DFT results

an m-ZrO₂ (111) slab in vacuum (P21/c, 6 cation layers) (bare, Si_Zr doping, 1 per 49 Å² cell, dopants in the middle of the film) was studied in r2SCAN+rVV10 (remark: not checked against measurements), where its mean change on doping in the bond vectors of cation layer 1 (counted from the surface, mean of both faces) equals 0.04 Å, its mean change on doping in the bond vectors of cation layer 2 (counted from the surface, mean of both faces) equals 0.12 Å and its mean change on doping in the bond vectors of cation layer 3 (counted from the surface, mean of both faces) equals 0.29 Å.
Within r2SCAN+rVV10, a free-standing (100) film of 6 cation layers cut from polar orthorhombic (Pca21) Hf0.5Zr0.5O2 (polar axis c, Hf and Zr in alternate planes, 1×2 cell, bare, doped with 1 Sr for Hf and 1 O vacancy per 51 Å² cell, dopants in the second cation layer at the face with the lower vacuum level before doping) (remark: not checked against measurements; includes a lasting rearrangement of the host) is found to have a mean change on doping in the bond vectors of cation layer 1 (counted from the face with the higher vacuum level before doping) of 0.01 Å, a mean change on doping in the bond vectors of cation layer 2 (counted from the face with the higher vacuum level before doping) of 0.02 Å, a mean change on doping in the bond vectors of cation layer 3 (counted from the face with the higher vacuum level before doping) of 0.04 Å, a mean change on doping in the bond vectors of cation layer 4 (counted from the face with the higher vacuum level before doping) of 0.17 Å, a mean change on doping in the bond vectors of cation layer 5 (counted from the face with the higher vacuum level before doping) of 0.52 Å and a mean change on doping in the bond vectors of cation layer 6 (counted from the face with the higher vacuum level before doping) of 0.59 Å.
a free-standing (001) film of 6 cation layers cut from polar orthorhombic (Pca21) Hf0.5Zr0.5O2 (polar axis c, Hf and Zr in alternate planes, 1×2 cell, with 2 × (OH⁻ added on the positive face and H⁺ added on the negative face), doped with 2 Dy for Hf and 1 O vacancy per 53 Å² cell, dopants in the outermost cation layer at the polarization's negative face) was studied in r2SCAN+rVV10 (remark: not checked against measurements; includes a lasting rearrangement of the host), where its mean change on doping in the bond vectors of cation layer 1 (counted from the polarization's positive face) equals 0.00 Å, its mean change on doping in the bond vectors of cation layer 2 (counted from the polarization's positive face) equals 0.01 Å, its mean change on doping in the bond vectors of cation layer 3 (counted from the polarization's positive face) equals 0.02 Å, its mean change on doping in the bond vectors of cation layer 4 (counted from the polarization's positive face) equals 0.07 Å, its mean change on doping in the bond vectors of cation layer 5 (counted from the polarization's positive face) equals 0.29 Å and its mean change on doping in the bond vectors of cation layer 6 (counted from the polarization's positive face) equals 0.75 Å.
Within r2SCAN+rVV10, an m-ZrO₂ (001) slab in vacuum (P21/c, 6 cation layers) (2×1 lateral cell (54 Å²), no adsorbates, 1 substitutional Y at Zr sites and 1 H_i, dopants in the film centre) (remark: not checked against measurements) is found to have a mean change on doping in the bond vectors of cation layer 1 (counted from the surface, mean of both faces) of 0.08 Å, a mean change on doping in the bond vectors of cation layer 2 (counted from the surface, mean of both faces) of 0.15 Å and a mean change on doping in the bond vectors of cation layer 3 (counted from the surface, mean of both faces) of 0.17 Å.
Within r2SCAN+rVV10, an m-HfO₂ (1̄11) slab in vacuum (P21/c, 6 cation layers) (clean surfaces, co-doped with 1 Al_Hf and 1 F_O in a 44 Å² lateral cell, dopants in the second cation layer) (remark: not checked against measurements) is found to have a mean change on doping in the bond vectors of cation layer 1 (counted from the face near the dopants) of 0.13 Å, a mean change on doping in the bond vectors of cation layer 2 (counted from the face near the dopants) of 0.21 Å, a mean change on doping in the bond vectors of cation layer 3 (counted from the face near the dopants) of 0.05 Å, a mean change on doping in the bond vectors of cation layer 4 (counted from the face near the dopants) of 0.02 Å, a mean change on doping in the bond vectors of cation layer 5 (counted from the face near the dopants) of 0.01 Å and a mean change on doping in the bond vectors of cation layer 6 (counted from the face near the dopants) of 0.01 Å.
an unsupported (110) slab of rutile GeO₂ (space group P42/mnm) containing 6 cation layers (2×1 surface cell, unpassivated surfaces, 2 Sc_Ge and 1 V_O per 36 Å² supercell, dopants in the first (outermost) cation layer) was studied in r2SCAN+rVV10 (remark: not checked against measurements), where its mean change on doping in the bond vectors of cation layer 1 (counted from the face near the dopants) equals 1.10 Å, its mean change on doping in the bond vectors of cation layer 2 (counted from the face near the dopants) equals 0.19 Å, its mean change on doping in the bond vectors of cation layer 3 (counted from the face near the dopants) equals 0.04 Å, its mean change on doping in the bond vectors of cation layer 4 (counted from the face near the dopants) equals 0.01 Å, its mean change on doping in the bond vectors of cation layer 5 (counted from the face near the dopants) equals 0.01 Å and its mean change on doping in the bond vectors of cation layer 6 (counted from the face near the dopants) equals 0.01 Å.
a substrate-free ZrO₂ film 6 cation layers thick, cut parallel to the (101) plane of the tetragonal P42/nmc crystal (indexed on a 3.6 × 3.6 × 5.2 Å cell, with 2 H2O taken up on each face, doped with 2 N for O and 1 O vacancy per 45 Å² cell, dopants in the middle layers) was studied in r2SCAN+rVV10 (remark: not checked against measurements), where its mean change on doping in the bond vectors of cation layer 1 (counted from the surface, mean of both faces) equals 0.06 Å, its mean change on doping in the bond vectors of cation layer 2 (counted from the surface, mean of both faces) equals 0.11 Å and its mean change on doping in the bond vectors of cation layer 3 (counted from the surface, mean of both faces) equals 0.33 Å.
a freestanding (111) film of cubic-phase CeO₂ (fluorite, space group Fm-3m) with a thickness of 6 cation layers (1 × 2 lateral supercell, no passivation, Y_Ce ×2 and V_O ×1 per 102 Å² cell, dopants in the mid-slab layers) was studied in r2SCAN+rVV10 (remark: not checked against measurements), where its mean change on doping in the bond vectors of cation layer 1 (counted from the surface, mean of both faces) equals 0.01 Å, its mean change on doping in the bond vectors of cation layer 2 (counted from the surface, mean of both faces) equals 0.06 Å and its mean change on doping in the bond vectors of cation layer 3 (counted from the surface, mean of both faces) equals 0.13 Å.
Within r2SCAN+rVV10, a free-standing (100) film of 6 cation layers cut from polar orthorhombic (Pca21) HfO2 (polar axis c, 1×2 cell, bare, doped with 1 Ta for Hf and 1 N for O per 51 Å² cell, dopants in the second cation layer) (remark: not checked against measurements; the doped film is only metastable) is found to have a mean change on doping in the bond vectors of cation layer 1 (counted from the face near the dopants) of 0.08 Å, a mean change on doping in the bond vectors of cation layer 2 (counted from the face near the dopants) of 0.13 Å, a mean change on doping in the bond vectors of cation layer 3 (counted from the face near the dopants) of 0.05 Å, a mean change on doping in the bond vectors of cation layer 4 (counted from the face near the dopants) of 0.01 Å, a mean change on doping in the bond vectors of cation layer 5 (counted from the face near the dopants) of 0.01 Å and a mean change on doping in the bond vectors of cation layer 6 (counted from the face near the dopants) of 0.00 Å.
Within r2SCAN+rVV10, an m-Hf₀.₅Zr₀.₅O₂ (1̄11) slab in vacuum (P21/c, 6 cation layers) (Hf–Zr alternating planes, no adsorbates, 2 Ga_Hf + 1 V_O / 44 Å², dopants in the outermost cation layer) (remark: not checked against measurements) is found to have a mean change on doping in the bond vectors of cation layer 1 (counted from the face near the dopants) of 0.75 Å, a mean change on doping in the bond vectors of cation layer 2 (counted from the face near the dopants) of 0.09 Å, a mean change on doping in the bond vectors of cation layer 3 (counted from the face near the dopants) of 0.02 Å, a mean change on doping in the bond vectors of cation layer 4 (counted from the face near the dopants) of 0.01 Å, a mean change on doping in the bond vectors of cation layer 5 (counted from the face near the dopants) of 0.00 Å and a mean change on doping in the bond vectors of cation layer 6 (counted from the face near the dopants) of 0.00 Å.
Within r2SCAN+rVV10, a free-standing (-111) film of 6 cation layers cut from monoclinic (P21/c) Hf0.5Zr0.5O2 (Hf and Zr in alternate planes, 2×1 cell, bare, doped with 2 La for Hf and 1 O vacancy per 88 Å² cell, dopants in the outermost cation layer) (remark: not checked against measurements) is found to have a mean change on doping in the bond vectors of cation layer 1 (counted from the face near the dopants) of 0.35 Å, a mean change on doping in the bond vectors of cation layer 2 (counted from the face near the dopants) of 0.08 Å, a mean change on doping in the bond vectors of cation layer 3 (counted from the face near the dopants) of 0.02 Å, a mean change on doping in the bond vectors of cation layer 4 (counted from the face near the dopants) of 0.01 Å, a mean change on doping in the bond vectors of cation layer 5 (counted from the face near the dopants) of 0.01 Å and a mean change on doping in the bond vectors of cation layer 6 (counted from the face near the dopants) of 0.00 Å.
Within r2SCAN+rVV10, an unsupported (110) slab of rutile TiO₂ (space group P42/mnm) containing 6 cation layers (2×1 surface cell, unpassivated surfaces, 2 Sc_Ti and 1 V_O per 38 Å² supercell, dopants in the first (outermost) cation layer) (remark: not checked against measurements) is found to have a mean change on doping in the bond vectors of cation layer 1 (counted from the face near the dopants) of 0.43 Å, a mean change on doping in the bond vectors of cation layer 2 (counted from the face near the dopants) of 0.10 Å, a mean change on doping in the bond vectors of cation layer 3 (counted from the face near the dopants) of 0.06 Å, a mean change on doping in the bond vectors of cation layer 4 (counted from the face near the dopants) of 0.03 Å, a mean change on doping in the bond vectors of cation layer 5 (counted from the face near the dopants) of 0.02 Å and a mean change on doping in the bond vectors of cation layer 6 (counted from the face near the dopants) of 0.01 Å.